Crystal  Symmetry  System  Functional  Remark  Result
tetragonal cobalt disilicide  I4/mcm, #140  keeping the CoGe₂ lattice  HSE12  -  calculated E_gap 0.0 eV
hexagonal Ni1 Pt1 V1  P6̄m2, #187  -  vdW-DF  -  volume per atom 14 Å^3/atom
MgCdSeS  I41md  -  DFT (LDA)  -  formation energy -1.0 eV per atom
tetragonal Au1 Cu3 Pt2  P4/mmm, #123  -  DFT (LDA)  -  volume per atom 13 Å^3/atom
trigonal Ga2 Ni2 Sn1  P3̄m1, #164  -  DFT-PBEsol  without LO-TO splitting  highest phonon wavenumber at q = 0 (without LO–TO splitting) 267 cm^-1
Ta2W2Mo  I4mm  +3% uniaxial strain along [100], other dimensions held  DFT (r2SCAN)  -  average nearest-neighbor distance 2.783 angstrom; smallest first-neighbour distance of tungsten 2.750 angstrom; maximum first-shell W–neighbour separation r_max 3.302 angstrom
tetragonal Ca1 Ir1 Mn1 Si2  I4̄m2, #119  -  r2SCAN+rVV10  -  volume per atom 16 Å^3/atom
tetragonal Fe1 Ni1 Pt2  P4/mmm, #123  (001)-plane biaxial strain: -0.5%  DFT (r2SCAN)  without LO-TO splitting  highest phonon wavenumber at q = 0 (without LO–TO splitting) 231 cm^-1
tetragonal Ga1 N1 Sr2 Ti1  P4/mmm, #123  -  DFT-PBEsol  -  unscreened plasma frequency along c 3.598 eV; direction-averaged ρλ 27.41 10⁻¹⁶ Ω m²; in-plane ρλ product 41.40 10⁻¹⁶ Ω m²; ρλ along the c-axis 16.36 10⁻¹⁶ Ω m²; VRH Poisson's ratio 0.220; longitudinal acoustic velocity (polycrystalline average) 4.949 km/s
Ta2TiMo3  P4/mmm  -  DFT-PBEsol  -  C33 322.7 GPa; C44 40.71 GPa; isotropically averaged Drude plasma energy 7.556 eV; intraband plasma energy for polarisation parallel to the basal plane 7.689 eV; unscreened plasma frequency along c 7.283 eV; direction-averaged ρλ 5.566 10⁻¹⁶ Ω m²
FePtNi10  C2/m  -1.6% uniaxial strain along [010]  SevenNet-0 (machine-learned potential)  without LO-TO splitting  highest phonon wavenumber at q = 0 (without LO–TO splitting) 297 cm^-1
Y6SnSiC2  Fm-3m  -  LAK  -  average DOS within approximately ±0.4 eV of the Fermi level 0.413 states/eV per atom
rhombohedral H1 Mg2 N1  R3̄m, #166  -  RPA@r2SCAN  -  formation energy -0.6 eV per atom
orthorhombic Mo1 N3 Ti1 Zr1  Imm2, #44  -  DFT (r2SCAN)  -  average DOS within approximately ±0.2 eV of the Fermi level 0.382 states/eV per atom; isotropically averaged Drude plasma energy 4.644 eV; direction-averaged ρλ 11.67 10⁻¹⁶ Ω m²
tetragonal Ag2 Al2 La1  I4/mmm, #139  uniaxial strain ∥ [110]: +2%  MACE-MPA-0 (machine-learned potential)  -  volume per atom 22 Å^3/atom
La2Cu4Zn2GaSn  C222  -  PET-MAD-S 1.6 (machine-learned potential)  -  lowest Γ-point phonon frequency excluding acoustic modes (imaginary reported as negative) 59.29 cm^-1
triclinic Br2 Cl1 Ga1  P1, #1  -  DFT (LDA)  -  volume per atom 25 Å^3/atom
rhombohedral Au1 Cl1 Rb2  R3̄m, #166  -  BLYP  -  lowest Γ-point phonon frequency excluding acoustic modes (imaginary reported as negative) 45.06 cm^-1; mean high-frequency relative permittivity 2.757; long-wavelength refractive index n_∞ averaged over polarisation directions 1.661; optical birefringence (extraordinary minus ordinary) -0.047
BaSi2  P6/mmm  +1% uniaxial strain along [11-20]  DFT (LDA)  -  average DOS within approximately ±0.2 eV of the Fermi level 0.557 states/eV per atom; mean Fermi speed 5.504 10⁵ m/s; E_strain -0.068 meV atom⁻¹; uniaxial normal stress (compression negative) 0.093 GPa
hexagonal F2 I1 Rb1  P6₃/mmc, #194  keeping the CsIF₂ lattice  PBEsol+D3(BJ)  without LO-TO splitting  highest phonon wavenumber at q = 0 (without LO–TO splitting) 458 cm^-1
Ta2NbGa2  P4/mbm  on the lattice of Ta2NbSi2  DFT (r2SCAN)  without LO-TO splitting  highest phonon wavenumber at q = 0 (without LO–TO splitting) 332 cm^-1
Fe3CoPd2  P4/mmm  on the lattice of Fe3CoNi2  DFT-PBEsol  -  average DOS within approximately ±0.2 eV of the Fermi level 1.144 states/eV per atom; spin polarization near the Fermi level 25.81 %; max. atomic spin moment m_s 2.601 μB
rhombohedral tungsten(IV) telluride  R3m, #160  -  PBEsol on HSE06 bands+SOC  -  hole mobility perpendicular to the c axis at room temperature 786.7 cm² V⁻¹ s⁻¹; mobility of holes in the c direction at room temperature 3.816 cm² V⁻¹ s⁻¹; in-plane averaged hole mobility μ_h (strained plane, T = 300 K) 786.7 cm² V⁻¹ s⁻¹; hole drift mobility perpendicular to the plane of strain (T = 300 K) 3.816 cm² V⁻¹ s⁻¹
cubic Ga1 Li1 Rh2  Fm3̄m, #225  -  DFT-PBEsol  -  formation energy -0.5 eV per atom